Simulation summary

When P at a vacancy trap on the N sublattice of TiAlN2 in I4_1/amd is calculated with r2SCAN meta-GGA (remark: not checked against measurements; the small cell strains the interstitial, raising its energy), the log10 of the vacancy concentration per host atom required to trap 50% of the P at 100 °C is -85.9, the log10 of the vacancy concentration per host atom required to trap 50% of the P at 400 °C is -47.6 and the log10 of the vacancy concentration per host atom required to trap 50% of the P at 800 °C is -29.7.
We ran r2SCAN+rVV10 on rescaled r2SCAN geometries on P at a vacancy trap on the Mo sublattice of Mo3Al in Pm-3n (remark: not checked against measurements) and found that its log10 of the vacancy concentration per host atom required to trap 50% of the P at 100 °C is -95.9, its log10 of the vacancy concentration per host atom required to trap 50% of the P at 400 °C is -53.5 and its log10 of the vacancy concentration per host atom required to trap 50% of the P at 800 °C is -33.8.